Simulation summary

Ag(001) deposited on LaScO3(001) (orthorhombic perovskite type) by r2SCAN+rVV10 → interfacial distance 2.33 Å
F-43m CdS(100) on Cmcm Sr3Sn2O7(100) by r2SCAN+rVV10 with HSE06 band edges → Ev(film) - Ev(substrate) 0.87 eV, Ec(film) - Ec(substrate) -1.15 eV
film of Zr9S2(101) [I4_1/amd] on Ag(110) [Fm-3m] by r2SCAN+rVV10 → W_sep 2.75 J/m^2, d_min (film–substrate) 2.67 Å, V_CPD -0.83 eV
Fm-3m CaSe(100) on P42/nmc ZrO2(001) by r2SCAN+rVV10 with HSE06 band edges → Ev(film) - Ev(substrate) 3.62 eV, Ec(film) - Ec(substrate) 0.77 eV
TaRu on c-BN(110) by r2SCAN with HSE06 band edges (remark: this method failed its lab check) → n-type SBH 3.13 eV, p-type SBH 2.65 eV
NiSi2(110) [Fm-3m] on a ZnGeAs2(100) [I-42d] substrate by r2SCAN+rVV10 with HSE06 band edges (remark: this method failed a lab check: a barrier's change between two metals on one substrate) → n-type SBH 0.66 eV, p-type SBH 0.36 eV
MoS2(0001) [P6_3/mmc]/B2O3(01-11) [P3_121] heterojunction by r2SCAN+rVV10 with HSE06 band edges → Ev(film) - Ev(substrate) 4.02 eV, Ec(film) - Ec(substrate) -3.05 eV
ZrC(100) [Fm-3m] on an Y2MoO6(110) [C2/c] substrate by r2SCAN+rVV10 with HSE06 band edges (remark: this method failed a lab check: a barrier's change between two metals on one substrate) → n-type SBH 0.79 eV, p-type SBH 2.54 eV
GaN–a-Al0.5Hf0.5O1.5N0.17 interface by r2SCAN with hybrid band edges (remark: a learned potential made the glass; this method failed a lab check: barrier for electrons) → conduction band offset (insulator minus the semiconductor) 2.124 eV
film of YB12(100) [Fm-3m] on Ca3WO6(010) [P2_1/c] by r2SCAN+rVV10 → d_min (film–substrate) 1.37 Å, potential step due to the interface dipole 2.15 eV
Ir on α-Ga2O3(11-20) by r2SCAN with HSE06 band edges (remark: this method failed its lab check) → n-type SBH 1.46 eV, p-type SBH 3.17 eV; vs lab value: Ir on Ga2O3 (β): Schottky barrier for electrons = 1.29 eV (n-type, e-beam evaporated contact, ideality factor 1.45, I-V)
film of AlAs(100) [F-43m] on PdP2O6(010) [Pmna] by r2SCAN+rVV10 → d_min (film–substrate) 1.76 Å
crystalline MoAlC2 on an a-HfO2 substrate by r²SCAN (remark: a learned potential made the glass; this method failed its lab check) → Φm,eff 3.818 eV
Ag(001) on Pt2Si(112) (ThH2 structure) by r2SCAN+rVV10 → W_sep 2.38 J/m^2, work of adhesion (capped at twice the metal surface energy) 2.38 J/m^2, wetting angle 33 degrees, interfacial distance 2.23 Å
Ge/AlAs0.625P0.375 interface, pseudomorphic on GaAs0.9375P0.0625(110) by HSE06 + spin-orbit coupling → Ev(first layer) - Ev(second layer) 1.410 eV, calculated band gap Eg of the first layer 0.699 eV, calculated band gap Eg of the second layer 1.998 eV
I-42d ZnSnP2(100) on F-43m CuBr(100), fit 2 by HSE (remark: not checked against measurements) → Ev(film) - Ev(substrate) 0.62 eV, Ec(film) - Ec(substrate) 0.17 eV
ScSn2 on Ge(110) by r²SCAN → interfacial energy γ 0.04 J/m^2
Al0.0625Ga0.9375Sb/Al0.3125Ga0.6875Sb interface, pseudomorphic on GaSb(001) by HSE06 + spin-orbit coupling → Ec(second layer) - Ec(first layer) 0.236 eV, Ev(first layer) - Ev(second layer) 0.107 eV, calculated band gap Eg of the first layer 0.640 eV, calculated band gap Eg of the second layer 0.984 eV
R-3 MnTiO3(0001) on Fm-3m CsH(111) by r2SCAN+rVV10 → W_sep 0.66 J/m^2, d_min (film–substrate) 1.74 Å, potential step due to the interface dipole 1.45 eV
amorphous Y0.5Zr0.5O1.5N0.17 on GaN by dielectric-dependent PBE0 (remark: a learned potential made the glass) → calculated gate dielectric bandgap 4.931 eV
W3V on amorphous SiO2 by r2SCAN with HSE06 band edges (remark: a learned potential made the glass; doubtful) → p-type SBH 5.187 eV
AgGaTe2(101) [I-42d]/ZnSnSb2(101) [I-42d] heterojunction, fit 2 by r2SCAN+rVV10 (remark: this method missed its lab check) → Ev(film) - Ev(substrate) -0.39 eV, Ec(film) - Ec(substrate) 0.17 eV
largely disordered Tl3Ti on an a-HfO2 substrate, interfacial oxygen 7 nm⁻² by r²SCAN (remark: a learned potential made the glass) → work function of the metal surface exposed by separating the interface 4.260 eV
film of MgO(100) [Fm-3m] on GeO2(100) [P4_2/mnm] by r2SCAN+rVV10 → W_sep 0.84 J/m^2, d_min (film–substrate) 1.97 Å, potential step due to the interface dipole -3.08 eV